- Pb3Dy5N (P63/mcm, no. 193), (10-12) face: r2SCAN+rVV10 surface energy σ 1.26 J/m2
- Ga3Co2La3 (C2/m, no. 12), (001) face, ISPIN = 1: r2SCAN surface energy σ 0.91 J/m2
- TiBi2O5 (Cmc21, no. 36), (010) face: r2SCAN+rVV10 surface energy σ 0.89 J/m2
- half-Heusler MgLiAs, (111) face: r2SCAN (remark: may be polar) surface energy σ 0.73 J/m2